Relaxed structures from a DFT study of the P vacancy at the P core of the Lomer edge dislocation in InP (F-43m)

They can include metastable forms and reference structures, such as a clean host or a free molecule. Learned potentials proposed many of the starting structures, and made any amorphous part.

The defect in the dipole's cell (In280P279, net moment 1 μB), relaxed in r2SCAN:
559
Lattice="20.6708 -20.9767 -2.0937 20.6722 20.9767 2.0832 0 0 16.707" pbc="T T T"
In 20.492 -18.746 -0.005
P 22.728 -17.275 -0.006
P 18.436 -17.225 -0.005
In 21.252 -12.778 -0.006
In 25.384 -12.811 -0.007
In 17.235 -12.596 -0.005
In 13.112 -12.404 -0.005
P 27.545 -11.357 -0.008
P 23.339 -11.266 -0.007
P 19.305 -11.167 -0.005
P 11.008 -11.062 -0.004
P 15.232 -11.08 -0.004
In 8.95 -6.913 -0.003
In 13.091 -6.905 -0.004
In 17.19 -6.82 -0.004
In 21.203 -6.734 -0.006
In 25.358 -6.736 -0.007
In 29.581 -6.659 -0.008
In 33.801 -6.66 -0.01
P 11.018 -5.528 -0.003
P 6.93 -5.431 -0.002
P 15.111 -5.425 -0.003
P 19.129 -5.219 -0.005
P 23.241 -5.221 -0.006
P 27.418 -5.177 -0.008
P 35.966 -5.181 -0.01
P 31.691 -5.069 -0.008
In 9.646 -1.22 -0.002
In 12.387 -1.221 -0.003
In 1.542 -0.755 0.007
In 5.708 -0.842 0.001
In 16.322 -0.841 -0.004
In 20.486 -0.761 -0.004
In 24.702 -0.73 -0.004
In 34.399 -0.665 -0.032
In 38.674 -0.712 0.009
In 28.991 -0.638 -0.003
P 20.195 -20.206 2.09
In 18.952 -15.756 2.058
In 23.087 -15.796 2.07
P 21.073 -14.265 2.073
P 25.251 -14.324 2.077
P 17.108 -14.056 2.056
In 23.36 -9.762 2.081
In 27.543 -9.805 2.08
In 11.022 -9.676 2.094
In 15.218 -9.676 2.08
In 19.299 -9.737 2.091
P 8.92 -8.315 2.091
P 13.121 -8.309 2.087
P 25.449 -8.259 2.081
P 17.273 -8.24 2.086
P 21.319 -8.209 2.086
P 29.618 -8.215 2.08
In 11.018 -4.122 2.087
In 7.059 -4.013 2.087
In 14.978 -4.008 2.086
In 18.9 -3.757 2.084
In 23.021 -3.735 2.083
In 27.27 -3.662 2.081
In 36.107 -3.666 2.079
In 31.699 -3.515 2.08
P 9.067 -2.572 2.086
P 12.968 -2.572 2.086
P 5.246 -2.279 2.087
P 16.79 -2.274 2.084
P 20.887 -2.217 2.083
P 25.055 -2.206 2.082
P 38.322 -2.207 2.078
P 29.373 -2.117 2.081
P 34.013 -2.118 2.079
In 8.464 2.01 2.086
In 13.54 2.01 2.084
In 4.119 2.188 2.088
In 17.853 2.185 2.083
In 22.059 2.22 2.082
In 26.195 2.266 2.082
In 36.778 2.379 2.078
In 33.843 2.7 2.081
In 30.096 2.791 2.081
P 11.006 3.204 2.085
P 6.399 3.603 2.086
P 15.595 3.608 2.084
P 19.886 3.714 2.083
P 24.05 3.764 2.082
P 27.942 4.063 2.081
P 31.993 4.4 2.08
In 8.936 8.002 2.086
In 13.099 8.003 2.085
In 17.325 8.168 2.083
In 21.463 8.2 2.082
In 25.516 8.33 2.081
In 29.592 8.531 2.08
P 11.018 9.597 2.085
P 15.163 9.621 2.084
P 19.375 9.709 2.083
P 23.44 9.774 2.081
P 27.491 9.879 2.081
In 25.526 14.147 2.081
In 17.355 14.237 2.084
In 21.509 14.239 2.082
P 19.47 15.754 2.082
P 23.585 15.75 2.083
In 35.711 5.497 3.856
In 38.674 -0.712 4.148
In 31.732 5.796 4.135
P 29.629 7.111 4.149
P 33.824 7.13 4.129
In 20.683 -18.756 4.176
P 22.844 -17.26 4.169
P 18.709 -17.205 4.166
In 21.245 -12.784 4.162
In 25.381 -12.812 4.165
In 17.189 -12.647 4.171
In 13.16 -12.471 4.16
P 27.543 -11.358 4.167
P 23.332 -11.27 4.166
P 19.272 -11.206 4.165
P 11.045 -11.116 4.159
P 15.231 -11.085 4.168
In 8.949 -6.913 4.181
In 13.092 -6.907 4.177
In 17.188 -6.822 4.176
In 21.203 -6.734 4.175
In 25.358 -6.737 4.17
In 29.581 -6.659 4.168
In 33.801 -6.66 4.169
P 11.019 -5.53 4.176
P 6.93 -5.431 4.177
P 15.111 -5.425 4.176
P 19.128 -5.221 4.173
P 23.241 -5.222 4.173
P 27.418 -5.177 4.17
P 35.966 -5.182 4.168
P 31.691 -5.069 4.168
In 9.646 -1.219 4.173
In 12.387 -1.22 4.175
In 1.543 -0.755 4.169
In 5.708 -0.842 4.174
In 16.322 -0.84 4.172
In 20.486 -0.76 4.17
In 24.702 -0.729 4.168
In 34.399 -0.666 4.19
In 28.99 -0.639 4.165
P 7.921 0.616 4.177
P 14.107 0.619 4.173
P 3.73 0.736 4.179
P 18.297 0.739 4.172
P 22.499 0.769 4.172
P 26.722 0.827 4.173
P 36.641 0.826 4.175
P 30.62 1.373 4.169
P 32.843 1.374 4.164
In 11.014 4.8 4.171
In 6.63 5.097 4.17
In 15.395 5.101 4.171
In 19.606 5.19 4.169
In 23.736 5.23 4.167
In 27.722 5.499 4.161
P 8.905 6.434 4.172
P 13.123 6.436 4.172
P 17.444 6.659 4.171
P 21.623 6.722 4.17
P 25.623 6.89 4.166
In 11.019 11.161 4.173
In 15.167 11.173 4.172
In 19.355 11.213 4.171
In 23.422 11.223 4.17
In 27.501 11.284 4.17
P 17.264 12.715 4.172
P 25.446 12.724 4.17
P 13.092 12.762 4.173
P 21.401 12.758 4.171
In 19.685 17.24 4.172
In 23.808 17.216 4.171
P 21.82 18.757 4.171
P 35.581 4.125 6.079
P 38.317 -2.19 6.245
In 37.25 2.269 6.244
In 29.939 2.759 6.246
In 33.498 2.764 6.231
P 31.713 4.474 6.247
In 29.607 8.51 6.24
P 27.506 9.866 6.25
P 20.218 -20.206 6.26
In 23.117 -15.787 6.257
In 19.003 -15.743 6.254
P 25.273 -14.315 6.257
P 21.106 -14.249 6.258
P 17.112 -14.087 6.252
In 19.289 -9.761 6.259
In 23.357 -9.765 6.255
In 27.542 -9.806 6.256
In 11.034 -9.712 6.255
In 15.215 -9.689 6.263
P 8.935 -8.338 6.259
P 13.119 -8.321 6.261
P 17.271 -8.252 6.261
P 25.447 -8.261 6.257
P 21.308 -8.224 6.258
P 29.617 -8.215 6.257
In 11.017 -4.122 6.264
In 7.059 -4.013 6.265
In 14.978 -4.008 6.264
In 18.9 -3.757 6.261
In 23.021 -3.734 6.26
In 27.268 -3.661 6.257
In 36.118 -3.671 6.259
In 31.688 -3.523 6.26
P 9.067 -2.571 6.262
P 12.968 -2.572 6.263
P 5.247 -2.278 6.263
P 16.789 -2.274 6.261
P 20.886 -2.216 6.259
P 25.054 -2.204 6.258
P 29.372 -2.115 6.256
P 34.011 -2.135 6.27
In 8.495 2.009 6.263
In 13.54 2.01 6.261
In 4.197 2.182 6.266
In 17.839 2.184 6.26
In 22.025 2.216 6.26
In 26.121 2.252 6.259
P 11.017 3.206 6.261
P 6.446 3.609 6.262
P 15.589 3.61 6.26
P 19.865 3.717 6.26
P 24.001 3.766 6.259
P 27.829 4.071 6.255
In 8.936 8.002 6.26
In 13.1 8.004 6.26
In 17.325 8.169 6.259
In 21.465 8.2 6.258
In 25.522 8.326 6.254
P 11.017 9.597 6.261
P 15.163 9.621 6.26
P 19.376 9.709 6.26
P 23.444 9.772 6.257
In 25.525 14.147 6.259
In 17.355 14.237 6.261
In 21.509 14.239 6.26
P 23.585 15.75 6.259
P 19.47 15.754 6.261
In 20.695 -18.761 8.348
P 22.853 -17.26 8.347
P 18.726 -17.203 8.348
In 21.257 -12.774 8.348
In 25.389 -12.808 8.347
In 17.195 -12.659 8.349
In 13.146 -12.469 8.35
P 27.549 -11.355 8.346
P 23.342 -11.264 8.347
P 19.271 -11.21 8.349
P 15.231 -11.098 8.349
In 13.089 -6.914 8.349
In 17.188 -6.828 8.349
In 21.199 -6.742 8.347
In 25.356 -6.739 8.346
In 29.579 -6.662 8.347
In 33.802 -6.661 8.346
P 11.018 -5.534 8.35
P 6.939 -5.442 8.349
P 15.109 -5.432 8.349
P 19.126 -5.225 8.347
P 23.237 -5.227 8.346
P 27.416 -5.178 8.346
P 35.969 -5.183 8.348
P 31.69 -5.072 8.348
In 9.649 -1.219 8.35
In 16.321 -0.84 8.348
In 20.482 -0.762 8.348
In 24.697 -0.732 8.346
In 38.681 -0.72 8.336
In 28.986 -0.642 8.344
In 34.412 -0.644 8.343
P 14.108 0.62 8.349
P 18.296 0.739 8.348
P 22.494 0.769 8.348
P 26.714 0.829 8.348
P 36.67 0.853 8.34
P 30.598 1.385 8.341
P 32.833 1.397 8.339
In 11.02 4.801 8.35
In 15.394 5.102 8.349
In 19.599 5.192 8.348
In 23.722 5.233 8.347
In 27.705 5.505 8.344
In 35.694 5.488 8.267
In 31.695 5.822 8.338
P 13.124 6.438 8.35
P 17.44 6.662 8.349
P 21.613 6.725 8.348
P 25.607 6.896 8.346
P 29.595 7.137 8.342
P 33.807 7.123 8.335
In 11.019 11.16 8.35
In 15.168 11.172 8.349
In 19.356 11.214 8.348
In 23.424 11.222 8.346
In 27.507 11.274 8.339
P 17.265 12.716 8.349
P 25.453 12.717 8.343
P 21.403 12.757 8.348
In 23.807 17.217 8.346
In 19.681 17.251 8.345
P 21.821 18.763 8.343
P 11.037 -11.111 8.35
In 8.957 -6.93 8.35
In 12.388 -1.219 8.351
In 1.556 -0.764 8.351
In 5.716 -0.844 8.351
P 7.928 0.619 8.351
P 3.743 0.737 8.353
In 6.647 5.101 8.351
P 8.915 6.438 8.35
P 13.092 12.761 8.35
P 20.219 -20.206 10.435
In 23.117 -15.787 10.437
In 19.003 -15.744 10.442
P 25.273 -14.315 10.436
P 21.106 -14.249 10.438
P 17.112 -14.087 10.447
In 19.289 -9.76 10.438
In 23.357 -9.764 10.439
In 27.541 -9.807 10.436
In 11.034 -9.711 10.445
In 15.215 -9.688 10.435
P 8.934 -8.336 10.442
P 13.119 -8.321 10.438
P 17.271 -8.251 10.437
P 25.447 -8.261 10.436
P 21.308 -8.223 10.437
P 29.616 -8.217 10.435
In 11.018 -4.122 10.437
In 7.062 -4.016 10.434
In 14.979 -4.009 10.435
In 18.899 -3.758 10.435
In 23.02 -3.736 10.433
In 27.268 -3.662 10.434
In 36.118 -3.662 10.432
In 31.693 -3.515 10.433
P 9.068 -2.573 10.437
P 12.969 -2.573 10.437
P 5.25 -2.281 10.438
P 16.789 -2.275 10.436
P 20.885 -2.218 10.435
P 25.053 -2.206 10.434
P 38.325 -2.19 10.432
P 29.371 -2.113 10.434
P 34.018 -2.113 10.433
In 8.5 2.008 10.44
In 13.54 2.009 10.438
In 4.205 2.181 10.441
In 17.838 2.184 10.437
In 22.022 2.215 10.436
In 26.116 2.252 10.435
In 37.273 2.268 10.432
In 29.933 2.761 10.434
In 33.489 2.77 10.434
P 11.02 3.206 10.439
P 6.452 3.61 10.44
P 15.589 3.61 10.438
P 19.863 3.717 10.437
P 23.997 3.767 10.436
P 27.823 4.072 10.434
P 35.584 4.105 10.433
P 31.705 4.478 10.434
In 8.94 8.004 10.439
In 13.1 8.004 10.438
In 17.324 8.17 10.438
In 21.46 8.202 10.436
In 25.514 8.33 10.435
In 29.591 8.526 10.434
P 11.02 9.598 10.439
P 15.163 9.622 10.438
P 19.373 9.711 10.437
P 23.438 9.776 10.436
P 27.491 9.878 10.435
In 25.53 14.141 10.433
In 17.358 14.237 10.439
In 21.51 14.242 10.435
P 23.591 15.748 10.433
P 19.471 15.76 10.435
In 20.683 -18.757 12.52
P 22.844 -17.261 12.525
P 18.71 -17.206 12.53
In 21.245 -12.784 12.534
In 25.381 -12.812 12.528
In 17.189 -12.647 12.527
In 13.16 -12.471 12.539
P 27.543 -11.358 12.525
P 23.332 -11.27 12.528
P 19.272 -11.205 12.532
P 11.045 -11.115 12.541
P 15.231 -11.084 12.53
In 8.949 -6.912 12.521
In 13.092 -6.906 12.523
In 17.188 -6.822 12.522
In 21.203 -6.733 12.52
In 25.358 -6.736 12.523
In 29.58 -6.66 12.521
In 33.802 -6.66 12.521
P 11.019 -5.529 12.525
P 6.93 -5.43 12.525
P 15.111 -5.425 12.524
P 19.128 -5.221 12.523
P 23.241 -5.221 12.522
P 27.418 -5.176 12.523
P 35.968 -5.182 12.518
P 31.69 -5.071 12.519
In 9.649 -1.222 12.526
In 12.388 -1.222 12.526
In 1.557 -0.765 12.53
In 5.717 -0.847 12.528
In 16.321 -0.842 12.525
In 20.482 -0.763 12.524
In 24.697 -0.734 12.523
In 38.682 -0.72 12.528
In 28.986 -0.642 12.525
In 34.412 -0.644 12.523
P 7.929 0.617 12.527
P 14.108 0.618 12.526
P 3.744 0.735 12.528
P 18.295 0.738 12.524
P 22.494 0.768 12.524
P 26.713 0.828 12.522
P 36.67 0.853 12.524
P 30.599 1.385 12.527
P 32.833 1.397 12.528
In 11.019 4.8 12.528
In 6.647 5.1 12.529
In 15.394 5.102 12.526
In 19.599 5.191 12.525
In 23.722 5.233 12.525
In 27.706 5.504 12.525
In 31.696 5.822 12.53
P 8.915 6.438 12.528
P 13.124 6.438 12.527
P 17.44 6.661 12.526
P 21.613 6.725 12.525
P 25.607 6.895 12.524
P 29.595 7.136 12.526
P 33.808 7.123 12.531
In 11.019 11.16 12.528
In 15.169 11.172 12.527
In 19.357 11.214 12.526
In 23.423 11.225 12.526
In 27.506 11.275 12.53
P 17.266 12.715 12.527
P 25.452 12.72 12.526
P 13.092 12.76 12.527
P 21.402 12.761 12.526
In 19.686 17.249 12.525
In 23.812 17.213 12.523
P 21.827 18.758 12.524
In 35.694 5.488 12.6
P 20.194 -20.205 14.606
In 18.951 -15.756 14.638
In 23.087 -15.796 14.624
P 21.073 -14.265 14.622
P 25.251 -14.324 14.616
P 17.108 -14.056 14.642
In 23.36 -9.761 14.613
In 27.543 -9.805 14.612
In 11.023 -9.676 14.606
In 15.218 -9.676 14.618
In 19.299 -9.737 14.606
P 8.92 -8.315 14.611
P 13.121 -8.309 14.613
P 25.449 -8.259 14.612
P 17.273 -8.24 14.612
P 21.319 -8.209 14.609
P 29.618 -8.215 14.611
In 11.017 -4.121 14.615
In 7.059 -4.012 14.616
In 14.979 -4.009 14.615
In 18.9 -3.757 14.613
In 23.021 -3.734 14.612
In 27.269 -3.66 14.612
In 36.118 -3.67 14.607
In 31.688 -3.522 14.607
P 9.067 -2.571 14.616
P 12.968 -2.572 14.616
P 5.246 -2.277 14.618
P 16.79 -2.274 14.614
P 20.886 -2.216 14.614
P 25.054 -2.204 14.614
P 38.316 -2.189 14.619
P 29.372 -2.114 14.613
P 34.012 -2.135 14.595
In 8.495 2.008 14.616
In 13.54 2.009 14.615
In 4.197 2.181 14.616
In 17.839 2.183 14.613
In 22.025 2.215 14.612
In 26.121 2.251 14.611
In 37.25 2.27 14.619
In 29.94 2.759 14.622
In 33.498 2.764 14.636
P 11.017 3.205 14.616
P 6.446 3.608 14.617
P 15.589 3.609 14.615
P 19.865 3.716 14.613
P 24.001 3.765 14.613
P 27.829 4.07 14.614
P 31.713 4.474 14.621
In 8.935 8.001 14.619
In 13.1 8.003 14.616
In 17.326 8.168 14.615
In 21.465 8.2 14.615
In 25.522 8.327 14.615
In 29.607 8.51 14.628
P 11.017 9.597 14.617
P 15.164 9.621 14.615
P 19.376 9.709 14.615
P 23.444 9.773 14.613
P 27.506 9.866 14.619
In 25.525 14.148 14.612
In 17.357 14.238 14.613
In 21.508 14.244 14.614
P 19.469 15.762 14.616
P 23.585 15.753 14.614
P 35.582 4.126 14.788
P 7.922 0.616 16.703
P 14.107 0.619 16.703
P 3.73 0.736 16.703
P 18.297 0.738 16.701
P 22.499 0.769 16.7
P 26.722 0.827 16.698
P 36.641 0.826 16.688
P 30.621 1.373 16.699
P 32.843 1.375 16.704
In 11.014 4.799 16.706
In 6.63 5.097 16.709
In 15.395 5.101 16.704
In 19.607 5.19 16.703
In 23.736 5.23 16.704
In 27.722 5.499 16.707
In 31.734 5.797 16.732
P 8.905 6.433 16.706
P 13.123 6.436 16.704
P 17.444 6.659 16.703
P 21.623 6.722 16.702
P 25.623 6.89 16.704
P 29.629 7.111 16.718
P 33.826 7.129 16.736
In 11.019 11.161 16.704
In 15.168 11.173 16.703
In 19.355 11.214 16.702
In 23.422 11.224 16.7
In 27.501 11.284 16.699
P 17.264 12.716 16.702
P 25.446 12.724 16.7
P 13.092 12.761 16.703
P 21.401 12.759 16.7
In 23.807 17.219 16.704
In 19.681 17.252 16.706
P 21.82 18.764 16.707
In 35.713 5.493 17.015
